According to LAK on r2SCAN geometries, Zn-doped InAlP2 (P-4m2, 1.4×10²¹ cm⁻³, 12.5% of In sites substituted) (atomically ordered alloy, neutral dopants on a regular lattice, r2SCAN cell of the dopant-free crystal, SOC off) (remark: not checked against measurements) has an energy of the conduction valley at 0.21 of the way from Γ to Z relative to the band edge (undoped host) of 0.137 eV, a change on doping in the energy of the conduction valley at 0.21 of the way from Γ to Z relative to the band edge of -0.025 eV, an energy of the conduction valley at R relative to the band edge (undoped host) of 0.324 eV and a change on doping in the energy of the conduction valley at R relative to the band edge of -0.026 eV.
At the TASK on r2SCAN geometries level, Ge-substituted InAlP2 (P-4m2, 3.12% of Al atoms replaced, dopant density 3.4×10²⁰ cm⁻³) (atomically ordered alloy, neutral dopants on a regular lattice, r2SCAN cell of the dopant-free crystal, SOC off) (remark: not checked against measurements) shows an energy of the conduction valley at 0.21 of the way from Γ to Z relative to the band edge (undoped host) of 0.113 eV, a change on doping in the energy of the conduction valley at 0.21 of the way from Γ to Z relative to the band edge of -0.028 eV, an energy of the conduction valley at R relative to the band edge (undoped host) of 0.117 eV and a change on doping in the energy of the conduction valley at R relative to the band edge of 0.007 eV.